compound	space group	system	theory	remark	result
Al1 Ir1	Pm-3m	freestanding [111]-oriented nanowire, 0.44 nm in diameter,, 6-atom Al3Ir3 repeat unit	r2SCAN	not checked against measurements; magnetic here, unlike the bulk, perhaps spuriously	E − E_bulk per atom at 0 K 2.058 eV/atom; excess energy per unit nominal surface area at 0 K 2.73 J m⁻²
As2Se3	C2/m	Sn on Se's site, on the 4i site with 3 As neighbours at a mean 2.64 Å	r²SCAN+rVV10 with HSE06 band edges	such peaks were too low in GaN; this method missed its lab check on levels	photoluminescence peak energy for radiative recombination of a valence-band hole with the defect in charge state -2 0.39 eV
monoclinic HfO2	P21/c	hafnium vacancy, net magnetization 1 μB (q = -1), 0 μB (q = -2), metastable geometry for q = -1	HISS	one charge is never the lowest (negative U); the host also self-traps holes; from an extrapolated curve; such barriers missed their lab check, and real ones can be far lower	height of the crossing point above the initial-state minimum in the configuration coordinate diagram, hole capture at q = -2 0.15 eV
oxygen vacancy in amorphous indium–gallium–zinc oxide (In:Ga:Zn atomic ratio 4:1:1)	-	174-atom supercell, sample 2	HISS	a learned potential made the glass; not checked against measurements; corrected for the glass's own relaxation	(+2/0) charge transition level below the conduction band minimum, between the most stable site of each charge state -0.07 eV
gaseous SeMe(SiH3)	-	-	PBE0-D3(BJ)	-	dipole moment μ 1.30 D; highest occupied molecular orbital (HOMO) energy -6.60 eV; theoretical frontier orbital energy gap 6.18 eV; vibrational zero-point energy 164.4 kJ mol⁻¹; standard entropy S° at 298 K 326 J/(mol K); strongest IR band position (harmonic) 895 1/cm
Co1 Si2	Fm-3m	substitutional ruthenium impurity at the silicon site	PBEsol + defect scattering theory	not checked against measurements	dilute-limit defect resistivity per at.% 22.8 μΩ cm per at.%
reaction AlH(N(CH3)2)* → Al(N(CH3)2)* + H* on Al-terminated Al3Ti(110)	-	-	r²SCAN+rVV10//rev-vdW-DF2	the same calculation in rev-vdW-DF2 missed its lab check	forward barrier E_a,fwd, referenced to the adsorbed reactant 0.82 eV
Ga-doped, O-deficient tetragonal ZrO2 (P42/nmc) with Ga on 12.5% of cation sites and compensating vacancies on 3.12% of O sites	-	σ = 0, single SQS configuration, Zr28Ga4O62	r²SCAN+rVV10	the tetragonal cell is distorted, and is tetragonal only on average	effective number of nearest neighbors of Ga 4.3; d_mean(Ga), bond length 1.900 Å; effective number of nearest neighbors of Zr 6.6; d_mean(Zr), bond length 2.144 Å; effective number of nearest neighbors of O 3.2; d_mean(O), bond length 2.108 Å
V_O filled by two H in amorphous In-Ga-Zn-O, In:Ga:Zn = 3:1:1	-	-	DD-PBE0	a learned potential made the glass; not checked against measurements; a larger cell would probably lower r2SCAN's barrier at most sites	site-to-site standard deviation of the minimum single-hop activation energy for 2 M–H → H2 (q = 0) 0.22 eV
gas-phase reaction In(NMe2)3 + NH3 → In(NH2)(NMe2)2 + HNMe2	-	-	r²SCAN-D4//PBE0-D3(BJ)	not checked against measurements	ΔH_rxn at 298 K -4.3 kJ mol⁻¹
gaseous RuF(OH)	-	name: fluoro(hydroxo)ruthenium	r²SCAN-D4//ωB97X-D3(BJ)	not checked against measurements; an electronic state is unsure	electron affinity (adiabatic) 1.66 eV; vertical detachment energy (VDE) of the anion 1.77 eV
amorphous In-Ga-O with In:Ga = 3:1	-	In atom (bonded to 6 O at 2.11 to 2.32 Å), no defects, quench #3	LAK on r²SCAN geometries	such values missed their lab check, which had only other elements; a learned potential made the glass	¹¹⁵In quadrupolar coupling constant C_Q 180 MHz
a free-standing (011) film of 8 cation layers cut from non-polar orthorhombic (Pbcn) ZrO2	-	indexed on a 5.0 × 5.6 × 5.2 Å cell, with 3 H2O taken up on each face per 38 Å² cell	PBEsol on r²SCAN+rVV10 geometries	not checked against measurements	energy of the parent bulk crystal relative to the bulk monoclinic (P21/c) phase 159.5 meV per cation
the reaction CH3C(CH3)O* → CH3CCH3* + O* on Al-terminated γ-TiAl(110)	-	-	harmonic transition-state theory on rev-vdW-DF2	this method missed its lab check on barriers	log10(k_f/s⁻¹) at 200 °C 11.6; log10(k_f/s⁻¹) at 300 °C 12.0; log10(k_f/s⁻¹) at 400 °C 12.2; common logarithm of the reaction probability per molecule striking the surface from the gas at 300 °C 0.0
Al1 Co1	Pm-3m	freestanding [100]-oriented nanowire, 0.55 nm in diameter,, 6 atoms per unit cell, composition Al3Co3, T = 300 K, transport along the wire axis	RPBE on rescaled PBEsol geometries	not checked against measurements; its moments gain little, and may vanish with more k-points	ballistic Landauer conductance at μ − E_F = -0.2 eV 5.36 G₀; ballistic Landauer conductance at μ − E_F = -0.1 eV 4.16 G₀; ballistic Landauer conductance at μ − E_F = +0.1 eV 3.13 G₀; ballistic Landauer conductance at μ − E_F = +0.2 eV 3.93 G₀
gas-phase reaction Cr(Me-amd)3 + H2O → Cr(OH)(Me-amd)2 + HMe-amd	-	Me-amd: N,N'-dimethylacetamidinato	PBE0-D3(BJ)	-	magnitude of the imaginary frequency at the transition state 153 1/cm; O-H distance of the breaking bond at the TS 0.992 Å; Cr-N distance of the breaking bond at the TS 2.597 Å; forming N-H bond length in the transition state 1.724 Å; forming Cr-O bond length in the transition state 2.643 Å
a C dangling bond (backed by three Si) near the interface of Al2O3 on 4H-SiC(0001)	-	1.1 Å into the 4H-SiC from interface 2, the C face, (000-1), of 4H-SiC against Al2O3	r2SCAN	one site in one model; the same calculation in HSE06 failed its lab check	thermodynamic transition level ε(0/-1) relative to the 4H-SiC valence band maximum 0.94 eV
amorphous HfO2 on amorphous SiO2	-	O atom (bonded to 1 H at 0.97 Å and 3 Hf at 2.15 to 2.33 Å; bonded to the added H; 4.4 Å into the amorphous HfO2 from the interface) at interstitial H (charge +1; 4.6 Å into the amorphous HfO2 from the interface) in a stack	PBEsol ΔSCF on HSE06 geometries	atoms' shifts narrowly missed their lab check; one small model of the interface	core-level shift (CLS) of O 1s from its mean binding energy inside the pristine (defect-free) amorphous HfO2 1.89 eV; initial-state O 1s CLS vs. the mean line of the defect-free a-HfO2 interior 1.22 eV; screening contribution to the O 1s binding-energy shift with respect to the average inside the a-HfO2 without the defect 0.67 eV
β-Ga2O3	C2/m	In on Ga's site next to a vacancy of Ga, in its lowest form at each charge	DD-r²SCAN	not checked against measurements	relaxation volume ΔV_rel of the -1 charge state, Fermi energy at the valence band edge 5.8 Å³; defect relaxation volume in charge state -1 at E_F = E_CBM -1.4 Å³
clean RuAl(110) surface	-	O atom (bonded to C; one of 3 alike) of intact adsorbed dicobalt hexacarbonyl tert-butylacetylene, adsorption density 1.00 nm⁻²	r²SCAN+rVV10	at best metastable, as a reacted form is lower	O–C bond length 1.14 Å; height along the surface normal, measured from the adsorbate-free slab's topmost heavy atom 3.2 Å
the reaction NCCN* → 2 CN* on Mo(110)	-	-	optB88-vdW//rev-vdW-DF2	the same calculation in rev-vdW-DF2 missed its lab check	forward barrier E_a,fwd, referenced to the adsorbed reactant 0.40 eV
non-crystalline InGaZnO4	-	O atom (bonded to 3 In and 1 Zn; 3.98 Å from the defect) at interstitial H (charge +1; as a hydroxyl; nearest metals In at 2.6 Å, In at 2.7 Å, Ga at 3.0 Å, Ga at 3.0 Å and Zn at 3.4 Å)	r2SCAN	such values missed their lab check; a learned potential made the glass	¹⁷O quadrupolar coupling constant C_Q -2.28 MHz; asymmetry parameter η of the electric field gradient tensor 0.46
isolated system of one neutral molybdenum atom and one neutral barium atom	-	lowest state identified, spin-unrestricted SCF	scalar-relativistic Hartree-Fock	unlike r2SCAN's	twice the total spin projection (2S_z) at 2.6 Å 6
polar Pca2₁ phase of HfO2 with 3.12 cat.% Y and 3.12 cat.% Ta	-	σ = 0, single SQS configuration, Hf30YTaO64	r²SCAN+rVV10	-	effective number of nearest neighbors of Y 6.8; d_mean(Y), bond length 2.255 Å; effective number of nearest neighbors of Hf 6.8; d_mean(Hf), bond length 2.131 Å; effective number of nearest neighbors of Ta 6.6; d_mean(Ta), bond length 2.046 Å
gas-phase dissociative electron attachment e⁻ + Si(OH)2(OMe) → Si(OH)(OMe) + OH⁻	-	-	r²SCAN-D4//ωB97X-D3(BJ)	not checked against measurements	minimum energy thermochemically required for the reaction at 0 K 1.96 eV
gas-phase reaction Ru(CO)4 → Ru(CO)3 + CO	-	-	ωB97M-V//PBE0-D3(BJ)	this method missed its lab check	bond strength as the dissociation enthalpy at T = 298 K 156.2 kJ mol⁻¹; Δ_rG (298 K, 1 bar) 110 kJ mol⁻¹; Δ_rG (500 K, 1 bar) 77 kJ mol⁻¹; Δ_rG (700 K, 1 bar) 45 kJ mol⁻¹
gas-phase dissociative electron attachment e⁻ + Te(NHMe)2 → Te(NHMe)⁻ + NHMe	-	-	PBE0-D3(BJ)//ωB97X-D3(BJ)	not checked against measurements	minimum energy thermochemically required for the reaction at 0 K 0.45 eV
tetragonal polymorph of HfO2 (P42/nmc) with silicon replacing 6.25% of the host cations	-	-1% biaxial strain relative to the polar phase's (001) plane, lowest-energy orientation for this phase, one Hf30Si2O64 SQS cell	PBEsol	the same calculation in r2SCAN+rVV10 missed its lab check; the tetragonal cell is distorted, and is tetragonal only on average	average clamped static dielectric constant 33.1; ε_⊥ at constant strain (4-fold axis in-plane) 34.9; lowest principal static dielectric constant at constant strain 19.9; intermediate principal component of the static permittivity tensor (clamped) 34.8; largest principal static dielectric constant at fixed strain 44.6
N in an interstitial site at the commensurate WSi2(110)/TiN(111) interface, WSi2 in its tetragonal form and TiN with Ti termination	-	ground-state interstitial site, one solute per 0.71 nm² of interface, 4:9 surface-cell match, rotation angle 0.2°, TiN under 1.2% and 0.4% in-plane strain	r2SCAN	not checked against measurements; an idealized interface, with no sites tried inside the TiN	segregation energy from the WSi2 lattice interior, interstitial reference site (negative = stable segregation) -3.96 eV
amorphous In-Ga-Zn-O (In:Ga:Zn = 1:1:4)	-	O atom (of a hydroxyl; neighbours Zn at 2.07 Å (which has 4 O), In at 2.22 Å (5 O); H at 0.998 Å; 1.0 Å from the defect) at interstitial H (charge +1; as a hydroxyl; nearest metals Zn at 2.5 Å, In at 2.6 Å, Ga at 2.7 Å, In at 2.8 Å and Zn at 2.9 Å), broadened by 1 eV, energy scale aligned to the experimental peak of ZnO	r²SCAN with half a core hole	not checked against measurements; a learned potential made the glass	O K-edge absorption cross section at the 1st of 2 peaks 0.77 Mb; oxygen K-edge photoabsorption cross section at peak 2 of 2 1.55 Mb
formation of Mo(NH3)Br* and Br* from Mo(NH3)Br2* on the Mo/N-terminated β-Mo2N(001) slab	-	-	harmonic transition-state theory on r²SCAN+rVV10//rev-vdW-DF2	the same calculation in rev-vdW-DF2 missed its lab check on barriers	log10(k_f/s⁻¹) at 200 °C 7.0; log10(k_f/s⁻¹) at 300 °C 8.0; log10(k_f/s⁻¹) at 400 °C 8.7; common logarithm of the rate constant of the back reaction in s⁻¹ per site, at 300 °C and unit coverages 8.2
3C-SiC	-	substitutional cadmium impurity at the carbon site, charge state +4	HSE06 (partly with r²SCAN force constants) + T-matrix	not checked against measurements; the defect's scattering is probably a little low; a weak resonance can come from the cell's size; from a small supercell, whose images affect the defect strongly; rough, as an atom is too loosely held to be harmonic	resonant frequency of phonon–defect scattering 1.3 THz